When hexagonal PbMgSeTe (P63mc) is calculated with GGA-PBEsol, the average electron effective mass is 0.32 mₑ.

When tetragonal ordered Ba0.5Sr0.5Se2Te (P-4) (1 + 1 superlattice) is calculated with GGA-PBEsol (remark: doubtful), the average electron effective mass is 0.29 mₑ.

We ran SOGGA on orthorhombic Na2GeO3 (Cmc21) and found that its average electron effective mass is 0.42 mₑ.

When Al2SeSCl2 (Pm) is calculated with TPSS, the average electron effective mass is 0.40 mₑ.

We ran r2SCAN meta-GGA on monoclinic ordered Hf0.5Ti0.5GeO4 (P2/c) (2 + 2 superlattice) (remark: doubtful) and found that its average electron effective mass is 3.77 mₑ.

When MgAlGaSe4 (P2) (2 + 2 superlattice) is calculated with r2SCAN meta-GGA, the average electron effective mass is 0.21 mₑ.

We ran r2SCAN meta-GGA on RbKCu2C4 (P-4m2) (1 + 1 superlattice) and found that its average electron effective mass is 0.42 mₑ.

When 2H-CuAlO2 (P63/mmc) is calculated with r2SCAN meta-GGA, the average electron effective mass is 0.72 mₑ.